compound; symmetry; system; method; remark; result
trigonal AuCuPdSn₂(11-20) slab; P3m1; 8.8 Å thick film; AM05; -; DOS within ~0.2 eV of EF 0.378 states/eV per atom
monoclinic Ag₂SnTe₃; Cc; substitutional sulfur impurity at the tellurium site (S_Te) (site 3 of 3), substituted fraction x = 1/18; r²SCAN; -; "lattice constant a 7.779 Å; b-axis lattice constant 13.69 Å; lattice constant c 7.836 Å; average distance from the dopant site to its 4 nearest neighbors 2.518 Å; change in cell volume per atom -1.726 %"
Ca2ZrPbO6; R3; neutral Pb interstitial, 40-atom cell, from the pure elements; vdW-DF-C09; doubtful: it includes the strain energy of another functional's geometry; defect formation enthalpy ΔHf 3.83 eV
MnNi2Zn; Fm-3m; neutral Ni-on-Mn antisite, 32-atom cell; GGA-PBEsol; -; "DOS within ~0.4 eV of EF 0.638 states/eV per atom; near-EF spin polarization -21.37 %; cell spin magnetic moment 30.81 μ_B; maximum local spin moment 3.282 μ_B"
Pb2ZrTiO6; Cm; -; r2SCAN+SOC; -; "theoretical largest energy gap near the Fermi level 3.003 eV; theoretical ε(lowest unoccupied) − ε(highest occupied) 3.003 eV"
Ag9ZnAl2; P4/mmm; Pd substituting for Ag (site 3 of 4), 1 in 18; r²SCAN; -; DOS within ~0.4 eV of EF 0.297 states/eV per atom
tetragonal C₃Ge₅; I-42m; -; LC-ωPBE; -; theoretical bandgap 5.49 eV
rhombohedral Ba₂I₆KTl; R3; neutral barium vacancy (V_Ba) (site 1 of 2), 30-site supercell, all Δμ = 0 relative to the elemental phases; PET-OMat-S (machine-learned potential); -; defect formation enthalpy ΔHf 6.45 eV
tetragonal NiRh₂Sc; P4/mmm; -; LDA; -; DOS within ~0.4 eV of EF 1.097 states/eV per atom
Pd2InSb; P21/c; (001) surface, 9.2 Å film; PET-MAD-S 1.6 (machine-learned potential); -; surface energy γ 1.16 J m⁻²
hexagonal FSeY; P6₃/mmc; -; r2SCAN+D3(BJ); -; formation energy per atom -3.21 eV per atom
trigonal ordered In₀.₇₅Al₀.₂₅N; P3m1; substitutional zinc impurity at the indium site (Zn_In) (site 1 of 6), substituted fraction x = 1/18; r2SCAN+rVV10; -; substitutional energy 1.25 eV
hexagonal BaCuPt; P-6m2; substitutional gallium impurity at the platinum site (Ga_Pt), substituted fraction x = 1/8; r²SCAN; doubtful; substitutional energy 0.77 eV
orthorhombic HgMgS₃Zn; Imm2; -; r²SCAN; -; theoretical lowest direct bandgap 1.659 eV
triclinic Ca₃RhSr(001) slab; P-1; 21.1 Å thick film; GGA-PBEsol; -; DOS within ~0.2 eV of EF 0.680 states/eV per atom
monoclinic Au₃In₂Pd₄; C2/m; -; HSE; -; formation energy per atom -0.49 eV per atom
tetragonal MoO₅V; P4/n; substitutional germanium impurity at the oxygen site (Ge_O) (2-fold site), substituted fraction x = 1/20; HSE; doubtful: the cell isn't fully relaxed; "DOS within ~0.4 eV of EF 0.003 states/eV per atom; cell spin magnetic moment 8 μ_B; maximum local spin moment 2.216 μ_B"
rhombohedral Cd₃MgTe₅Zn(11-20) slab; R3m; 6.8 Å thick film; r²SCAN; -; ionization potential (IP) 5.58 eV
orthorhombic CuHfSe₃Tl; Cmcm; substitutional zinc impurity at the copper site (Zn_Cu), substituted fraction x = 1/6; HSE; -; "theoretical largest energy gap near the Fermi level 1.374 eV; theoretical ε(lowest unoccupied) − ε(highest occupied) 0.000 eV"
trigonal Al₆CoCu₂Ru; P3m1; -; r²SCAN; -; atomic volume 14.5 Å3/atom
rhombohedral Ni₃S₂(0001) slab; -; 4.7 Å thick film; r²SCAN; -; electron work function 5.39 eV
KAgF6; R-3m; (11-20) surface, 3.8 Å film; r²SCAN; -; CBM depth below vacuum 8.03 eV
rhombohedral Li₂Na₂P₂Sr(11-20) slab; R-3m; 8.8 Å thick film; GGA-PBEsol; -; CBM depth below vacuum 2.57 eV
monoclinic Bi₂O₁₁Ti₄; C2/m; substitutional vanadium impurity at the titanium site (site 2 of 2), substituted fraction x = 1/8; DD-PBE0; -; "theoretical ε(lowest unoccupied) − ε(highest occupied) 2.282 eV; cell spin magnetic moment 1 μ_B; maximum local spin moment 0.731 μ_B"
BeZnS2; Pmn21; -; GGA-PBEsol; without LO-TO splitting; highest phonon wavenumber at q = 0 (without LO–TO splitting) 588 cm⁻¹
monoclinic CuNiO₂(100) slab; C2/m; 7.2 Å thick film; r²SCAN; doubtful; surface energy γ 0.77 J m⁻²
triclinic BaF₆SnV; P1; neutral tin self-interstitial (Snᵢ), 27-atom host supercell; HSE; doubtful; theoretical largest energy gap near the Fermi level 1.314 eV
hexagonal AgIn₃; P-6m2; -; GGA-PBEsol; -; "DOS within ~0.2 eV of EF 0.429 states/eV per atom; mean magnitude of the group velocity on the Fermi surface 10.37 10⁵ m/s"
rhombohedral CuGaLaPd; R3m; -; r²SCAN; -; "DOS within ~0.2 eV of EF 0.629 states/eV per atom; mean magnitude of the group velocity on the Fermi surface 4.503 10⁵ m/s"
Sr5Ga2Sn; Fmmm; neutral Ga vacancy, 32-atom cell; GGA-PBEsol; -; DOS within ~0.4 eV of EF 0.827 states/eV per atom
HfLiAu3Hg; Cm; -; vdW-DF-cx; -; theoretical bandgap 0.00 eV
W2Mo3S2Se8; -; Bi substituting for Mo (site 3 of 3) in a sheet, 1 in 6; SCAN+rVV10; doubtful; "cell spin magnetic moment 1 μ_B; maximum local spin moment 0.787 μ_B"